Simulation summary

yttrium carbide Y4C5 (Pbam), germanium dopant on a carbon site (site 3 of 3), 1 in 20 / r2SCAN meta-GGA / unit-cell edge length a: 6.525 Å / b lattice parameter: 12.39 Å / c-axis length: 3.718 Å / mean distance between the dopant and the closest atom: 1.853 Å / volume change per atom: 3.752 %
CaMg5Sc4 intermetallic (P4/mmm) / r2SCAN meta-GGA / unit-cell edge length a: 3.653 Å / c-axis length: 18.52 Å